aqueous cleavage of the Si-O bond of Si(CH3)-O at a corner of the cage Si4O6, whose other corners bear H (a cluster model of a low-k organosilicate) by F⁻, 1 M etchant, 3 more waters treated explicitly, associative channel
functional: ωB97M-V/C-PCM//B3LYP-D4
remark: this method missed its lab check; the change with temperature is unreliable
common logarithm of the transition-state theory (TST) rate per bond per second in 1 molar etchant at 80 °C: 4.3

beta-Si₃N₄, Rh substituting for Si, N↑ − N↓ equivalent to 0 μB at q = -3 and 1 μB at q = -4
functional: HSE06
remark: one charge is never the lowest (negative U); the spin is unsure; an unsure charge correction; such barriers missed their lab check, and real ones can be far lower
ΔEb for electron capture, q = -3 (classical, from potential energy curves along the configuration coordinate): 0.01 eV
non-radiative electron-capture barrier by Marcus theory, starting from charge state -3: 0.00 eV

attack by H₂O₂, with retention of its O–O bond, that ruptures the In–O bond of an In(OH)₂(H₂O)-OIn(OH)₂(H₂O) cluster representing In₂O₃ in aqueous medium, plus 3 explicit H2O, etchant conc. 1 M, route beginning with attachment of the incoming group to the metal
functional: ωB97M-V/C-PCM//B3LYP-D4
remark: this method missed its lab check; includes the metal's uptake of water; the metal may hold too few waters; forms with a further bridge, which can be much lower, were left out
Gibbs free energy of the product complex relative to the separated reactants at 25 °C: -11.3 kJ mol⁻¹

the reaction CCHCHCHCCHC* → CHCCHCHCHC* + C* on Rh(211)
functional: harmonic transition-state theory on optB88-vdW//rev-vdW-DF2
remark: the same calculation in rev-vdW-DF2 missed its lab check on barriers
log10 of the forward rate coefficient in s⁻¹ at 200 °C: 0.4
log10 of the forward rate coefficient in s⁻¹ at 300 °C: 2.7
log10 of the forward rate coefficient in s⁻¹ at 400 °C: 4.2
lg(k_rev/s⁻¹) at 300 °C, site-normalised, unit coverages: -1.3

a-InGaO (In:Ga = 3:1), In atom (bonded to 5 O; to 6 O without the defect; 2.97 Å from the defect) at an O vacancy holding one H (charge +1; as H on metal; the missing O was bonded to 4 In; nearest metals In at 2.1 Å, In at 2.2 Å, In at 2.3 Å, In at 3.0 Å and Ga at 3.3 Å)
functional: LAK on r²SCAN geometries
remark: such values missed their lab check, which had only other elements; a learned potential made the glass; the sign means little, as η is near 1
¹¹⁵In quadrupolar coupling constant C_Q: 274 MHz

the bcc Mo(110) / 7.1 F atoms per nm² / bcc W(110) junction, listed from the bottom up, strained by up to 0.3%, close-packed rows parallel
functional: r2SCAN
remark: an idealized interface
Bader charge per area on the F (positive = electron loss): -5.2 e/nm²

gaseous Mo(O)MeCl⁺, doublet, cation of: chloro(methyl)oxomolybdenum
functional: ωB97X-D3(BJ)
interatomic distance d(Mo-O): 1.617 Å
interatomic distance d(Mo-C): 2.022 Å
interatomic distance d(Mo-Cl): 2.180 Å
angle between the Mo–C and Mo–Cl bonds: 109 deg
angle between the Mo–C and Mo–O bonds: 105 deg
angle between the Mo–Cl and Mo–O bonds: 112 deg

Ge, O at a substitutional site, -2 charge state, lattice parameters fixed at experimental values
functional: r2SCAN
remark: such values missed their lab check; one k-point can split like atoms by about 0.3 eV
mean initial-state Ge 2p binding energy shift of 2 atoms at 2.0 Å from the defect centre, relative to the pristine crystal: 0.03 eV
Ge 2p XPS binding energy shift from the pristine host (initial-state approximation, one atom 2.4 Å away from the defect center): -0.95 eV
Ge 2p XPS binding energy shift from the pristine host (initial-state approximation, one atom 2.5 Å away from the defect center): -1.08 eV
mean initial-state Ge 2p binding energy shift of 2 atoms at 3.6 Å from the defect centre, relative to the pristine crystal: -0.42 eV
mean initial-state Ge 2p binding energy shift of 2 atoms at 3.7 Å from the defect centre, relative to the pristine crystal: -0.39 eV
germanium 2p initial-state core-level shift (CLS) in binding energy with respect to the pristine crystal, for the one atom with the lower value among 2 inequivalent types 3.8 Å from the center of the defect: -0.51 eV

Ga1 In1 O4 Zn1 (space group P2/m, #10), interstitial O, Ga and Zn ordered in rows, charge -1, spin 1/2, about Cs symmetry, nucleus: In with 7 O at 2.17 to 2.36 Å, 3.94 Å from the atom with the most spin
functional: r²SCAN on HSE06 geometries
remark: this charge is never the stable one; the state is in doubt
CQ(¹¹⁵In): 174 MHz
Voronoi atomic spin population ρ: -0.001 electrons

missing O atom near the interface of noncrystalline Al₂O₃ with the β-Ga₂O₃(-201) surface, 1.1 Å into the amorphous Al2O3 from interface 1, total charge 0, reaction: the O vacancy + H2 → 2 H on its cations
functional: r2SCAN
remark: one path at one site in one model; not checked against measurements
relative energy of the initial state (zero: separated neutral site and H₂ gas molecule): 1.44 eV
ΔETS vs. neutral site + H₂(g): 1.81 eV
energy of the final state with respect to the neutral site plus free H₂: -0.81 eV

bare (110)-oriented molybdenum surface, surface Mo atom (bonded to 10 Mo, and to Cl and Mo of the adsorbate; 0.1 Å above the adsorbate-free surface's top heavy atom; one of 2 alike) beside the adsorbed product of the step MoCl3* → MoCl2* + Cl* (earlier: MoCl5 dissociates at its bond to Cl, then the fragment gives Cl to the face), coverage 0.89 × 10¹⁴ cm⁻²
functional: PBEsol ΔSCF on r²SCAN+rVV10 geometries
remark: its lab check passed, but had no case like this; the product may have lower forms
Mo 3d5/2 XPS peak position on a Fermi-referenced binding-energy scale calibrated with one measured line: 227.89 eV
Mo 3d5/2 relative binding energy (substrate line set to zero): 0.00 eV

tetragonal (P4mm) PbTiO₃(001) sandwiched between short-circuited Pt(001) electrodes, 17 cation planes thick, ending in PbO, fcc Pt strained to fit the film, abrupt single-domain model, with La in place of all the outermost cations at its top interface, polarized away from the top interface
functional: TASK on r²SCAN+rVV10 geometries
remark: not checked against measurements; a band edge is near the Fermi level in r2SCAN+rVV10, so carriers may spill into the film
electron barrier shift ΔΦe at the upper interface (nonstoichiometric minus stoichiometric): 0.51 eV

Si(110):F (1 F per top Si), etch step (*Si)(*SiF)SiF2 + HF(g) → (*Si)SiF3 + *SiHF (HF breaking the Si-Si chain bond; once the site has reacted with 1 F2), lateral cell size: 1.25 nm²
functional: transition-state theory on rev-vdW-DF2//r²SCAN+rVV10
remark: r2SCAN+rVV10 missed its lab check on barriers
log10 of the reaction rate per free site in s⁻¹ from the gas phase at 1 Torr and 25 °C: -17.3
log10 of the reaction rate per free site in s⁻¹ from the gas phase at 1 Torr and 250 °C: -8.8
log10 of the reaction rate per free site in s⁻¹ from the gas phase at 1 Torr and 600 °C: -4.2
log10 of the elementary-step rate constant in s⁻¹ from the adsorbed state at T = 25 °C: -11.1
log10 of the elementary-step rate constant in s⁻¹ from the adsorbed state at T = 250 °C: -1.4

gaseous TaBr2⁻, triplet, anion of: tantalum dibromide
functional: ωB97X-D3(BJ)
remark: a ground state's spin is unsure
ω_harm (mode 1 of 4, numbered by increasing wavenumber): 43 cm^-1
ω_harm (mode 2 of 4, numbered by increasing wavenumber): 43 cm^-1
ω_harm (mode 3 of 4, numbered by increasing wavenumber): 199 cm^-1
ω_harm (mode 4 of 4, numbered by increasing wavenumber): 250 cm^-1

transfer of one N(CH₃)₂ group from adsorbed Al(N(CH₃)₂)2Cl to the Al-terminated γ-TiAl(110) surface (leaving adsorbed Al(N(CH₃)₂)Cl)
functional: rev-vdW-DF2
remark: this method puts whole depositions too far uphill
reaction energy with each species adsorbed separately: 0.13 eV

gas-phase dissociative ionization e⁻ + Zr(OiPr) → Zr⁺ + OiPr + 2 e⁻
functional: CCSD(T)//ωB97X-D3(BJ)
remark: not checked against measurements; an atom's spin-orbit lowering may be too small
Eth (thermochemical, 0 K): 11.69 eV

InGaZnO4 (R3m) with Ta on 11.1% of the Ga sites (1.4×10²¹ cm⁻³), crystal with Ga and Zn in separate layers, periodic array of neutral dopants, at the undoped r2SCAN lattice, no spin-orbit coupling
functional: LAK on r²SCAN geometries
remark: not checked against measurements
no. of mobile electrons per dopant atom: 2

As2 Se3 (space group C2/m, #12), interstitial Ta atom
functional: r²SCAN+rVV10
d_min(Ta–Se), q = -1: 2.38 Å

K + Kr system (two neutral atoms in free space), lowest-energy electronic solution found, vs. two non-interacting atoms
functional: scalar-relativistic Hartree-Fock
remark: not checked against measurements
E_int at R = 0.25 Å: 7560.0 eV
E_int at R = 0.3 Å: 4937.0 eV
E_int at R = 0.35 Å: 3420.6 eV
E_int at R = 0.4 Å: 2472.3 eV
E_int at R = 0.45 Å: 1771.6 eV
E_int at R = 0.5 Å: 1285.5 eV

methyl-terminated OSG (SiCOH) with Me/Si ≈ 0.67 (Si₂₇C₁₈O₄₅H₅₄ cell), reaction Si-O + HCl → Si-Cl + H-O of one molecule with one Si-O bond, one bond selected for low ETS, r = 1.65 Å, θ(Si–O–Si) = 127°, nearest neighbors of attacked Si: 3 O and 1 C, of leaving O: 2 Si
functional: r²SCAN+rVV10
remark: this method missed its lab check on reaction energies; the glass is a bond-switching model
reaction free energy ΔG (T = 25 °C, p = 1 bar for each gas): 0.53 eV
reaction free energy ΔG (T = 400 °C, p = 1 bar for each gas): 1.07 eV
reaction free energy ΔG (T = 900 °C, p = 1 bar for each gas): 1.76 eV

TiN (space group Fm-3m), O trapped at a vacancy of Ti, O next to 3 Ti and 4 N
functional: RPBE on rescaled r²SCAN geometries
remark: not checked against measurements
binding energy Eb between the vacancy and the O interstitial (zero-point vibrations omitted, positive if binding is favourable): 0.75 eV
O–vacancy binding energy (relative to interstitial O, positive for attraction, with r2SCAN ZPE correction): 0.77 eV

rearranged OH-terminated amorphous SiO₂ with 2.8 OH/nm² replaced by F, in-plane supercell area: 1.45 nm2
functional: r²SCAN+rVV10
remark: one patch of a glass that a learned potential made
avg. Bader partial charge, added F on 1 Si: -0.86 e
mean F-Si bond length for added fluorine bonded to 1 Si: 1.573 Å

OH-terminated m-ZrO₂(-111) (4.5 bridging OH nm⁻²), N atom (in C7H12NOZr; bonded to 2 C and Zr, and to Zr of the surface) of the adsorbed product of the step O-Zr(C5H5)(NMe2)2* + H2O → O-Zr(C5H5)(NMe2)(OH)* + HNMe2 (earlier: ZrCp(NMe2)3 binds at O-H and loses NMe2 as HNMe2), coverage 0.75 × 10¹⁴ cm⁻²
functional: r²SCAN+rVV10
remark: the product may have lower forms
N-C bond length (min): 1.46 Å
maximum N–C bond length: 1.47 Å
internuclear distance of the nitrogen-zirconium bond: 2.21 Å
distance from adsorbate N to the bonded surface Zr atom: 2.48 Å
height h above the top non-H atom of the adsorbate-free slab: 1.0 Å

amorphous In-Ga-Zn-O (In:Ga:Zn = 4:1:1), O atom (bonded to 4 In at 2.07 to 2.20 Å), melt-quench model no. 1, without defects
functional: LAK on r²SCAN geometries
remark: such values missed their lab check; a learned potential made the glass; the sign means little, as η is near 1
oxygen-17 quadrupolar coupling C_Q: 0.89 MHz

gas-phase dissociative electron attachment e⁻ + SeCl(NMe2) → SeCl⁻ + NMe2
functional: PBE0-D3(BJ)//ωB97X-D3(BJ)
remark: not checked against measurements
Eth (thermochemical, 0 K): -0.07 eV

cluster of 2 Ni atoms on the clean β-Mo₂N(001) surface, most favorable adsorption geometry found, cluster unreacted with the surface
functional: RPBE
remark: the same calculation in r2SCAN+rVV10 missed its lab check
cluster binding energy per atom vs. separated adatoms on the surface (positive = bound): -0.15 eV
energy to remove one atom from the cluster as an isolated adatom: -0.30 eV
formation energy per metal atom (reference: bulk metal): 0.76 eV
binding energy per atom relative to free atoms (positive = bound): 3.37 eV

GaP (space group F-43m), Si on P's site at the antiphase boundary on (110), after sliding sideways from the ideal structure, charge -1, relative to its site in the bulk
functional: HSE06 on r²SCAN geometries (VASP)
remark: not checked against measurements; the reference site may not be converged
segregation energy at a site with 1 phosphorus and 3 gallium neighbours, 1.0 Å from the fault centre: -0.518 eV
relative energy of the site adjacent to 4 gallium atoms at a distance of 2.9 Å from the middle of the fault: 0.077 eV

bare (0001)-oriented ruthenium surface, N atom (bonded to H and 2 C, and to Ru of the surface) of intact adsorbed HNMe2, coverage 0.99 × 10¹⁴ cm⁻²
functional: RPBE ΔSCF on r²SCAN+rVV10 geometries
remark: not checked against measurements
core-level N 1s binding-energy shift (relative to N bonded to H and 2 C in gaseous HNMe2, after adding the adsorbate-free surface's work function): -0.06 eV

Si DB backed by three O atoms near the Si(001)/SiO₂ interface, in the amorphous SiO₂, 3.1 Å away from interface 1
functional: HSE06
remark: one site in one model
total spin magnetic moment (q = +1): 0.00 μ_B
closest-neighbor bond length of the Si atom, to O, charge state +1: 1.574 Å
partial charge of the silicon atom from intrinsic atomic orbitals, charge state +1: 1.84 e

aqueous equilibrium [Cu(H2O)6]²⁺ + P2O7⁴⁻ ⇌ [Cu(P2O7)(H2O)4]²⁻ + 2 H2O, ligand, in any protonation state: pyrophosphate
functional: ωB97M-V/C-PCM//B3LYP-D4 with no outer waters
remark: the same calculation in ωB97M-V/SMD missed its lab check
binding constant expressed as log10 K at 25 °C: 46.4

Ir(111) with 1.0 O per nm² on its terrace, etch step *Ir + *O → IrO(g) (the Ir is an adatom, and takes O from the terrace), 1.02 nm² cell
functional: RPBE//r²SCAN+rVV10
remark: not checked against measurements; its electronic state is in doubt; the open-shell product is less sure
overall reaction energy to the desorbed products: 3.50 eV

the gas-phase ion-pair formation e⁻ + SnH2F2 → SnH2F⁺ + F⁻ + e⁻
functional: r²SCAN-D4//ωB97X-D3(BJ)
remark: not checked against measurements
Eth (thermochemical, 0 K): 9.87 eV